Calculated properties

rev-vdW-DF2 predicts that Sn3GeSe4 (Cmc21) (remark: doubtful) has an electron band mass of 0.21 m₀.
DFT (PBEsol) gives Y2LuScO6 (P21/c) (remark: doubtful) an electron band mass of 2.53 m₀.
HISS gives Na10AsPO8Te2 (P-4m2) an electron band mass of 0.38 m₀.
r²SCAN+SOC gives an ultrathin sheet of W2S3Te (C2/m) (4 layers) an electron band mass of 0.53 m₀.